Simulation summary

With HISS, we obtain for an O dangling bond (backed by one Si) with added H near the interface of SiO2 on Si(001) (model 4) (7.4 Å into the a-SiO2 from interface 1) (remark: one site in one model; shallow levels aren't counted; a lower structure may be missing) a stable charge state throughout the Si band gap of 0.00 e.
With DFT (r2SCAN), we obtain for the F-decorated Si dangling-bond defect (two Si-Si back bonds, one Si-O back bond) close to the Si(001)-HfO2 interface (depth 0.5 Å in the Si, upper (001) face against HfO2, interface 1) (remark: one site in one model; shallow levels aren't counted; a lower structure may be missing) a stable charge state throughout the Si band gap of 0.00 e.
With HISS, we obtain for an N dangling bond (backed by two Si) with added H near the interface of Si2N2O on Si(001) (4.6 Å into the amorphous Si2N2O from interface 1) (remark: one site in one model; shallow levels aren't counted; a lower structure may be missing) a stable charge state throughout the Si band gap of 0.00 e.
Calculations on interstitial O near the interface of HfO2/SiO2 on Si(001) (0.8 Å into the Si from interface 1, the upper (001) face of Si against SiO2, bonded to 2 Si at charge 0) with HISS (remark: one site in one model; shallow levels aren't counted) yield a stable charge state throughout the Si band gap of 0.00 e.
With hybrid DFT (HSE06), we obtain for regular silicon-silicon bond near the interface of Si4O5N2 on Si(001) (z = 0.1 Å into a-Si4O5N2 (z = 0 at interface 2), bonding neighbors: 1 N, 3 Si) (remark: one site in one model; shallow levels aren't counted; a lower state of another sort isn't counted) a stable charge state throughout the Si band gap of 0.00 e.
With HISS, we obtain for a Si dangling bond (backed by two Si and one O) with added OH near the interface of Al2O3 on Si(001) (0.6 Å inside the Si from interface 2, where its bottom (001) surface meets Al2O3) (remark: one site in one model; shallow levels aren't counted; a lower structure may be missing; the passivant also bonds to other atoms) a stable charge state throughout the Si band gap of 0.00 e.
With hybrid DFT (HSE06), we obtain for an N dangling bond (backed by two Si) near the interface of Si3N4 on Si(001) (4.4 Å into the amorphous Si3N4 from interface 1) (remark: one site in one model; shallow levels aren't counted) a stable charge state throughout the Si band gap of -1 e.
With hybrid DFT (HSE06), we obtain for an O vacancy near the interface of Hf0.5Zr0.5O2/SiO2 on Si(001) (2.2 Å into the amorphous SiO2 from interface 1, the upper (001) face of Si against SiO2, at a site bonded to 2 Si) (remark: one site in one model; shallow levels aren't counted) a stable charge state throughout the Si band gap of 0.00 e.